First-principles data

An ordered monolayer of the amine C10H6F17N (R-NH2 → RNH2*, R = 1H,1H,2H,2H-perfluorodecyl) on bare Al(111) substrate (areal density 2.42 nm⁻², 1-molecule supercell) was studied in BEEF-vdW on rev-vdW-DF2 geometries (remark: not checked against measurements), where its φ (uncoated substrate) equals 4.27 eV. An ordered monolayer of the phosphonic acid C6H6F9O3P (R-PO(OH)2 → RPO3H* + ½ H2, R = 1H,1H,2H,2H-perfluorohexyl) on bare (110)-oriented RuAl surface (areal density 2.28 nm⁻², 2-molecule supercell) was studied in optB88-vdW on rev-vdW-DF2 geometries (remark: not checked against measurements; r2SCAN+rVV10's magnetism here may be an artefact; noisy by about 0.05 eV), where its φ (uncoated substrate) equals 4.93 eV.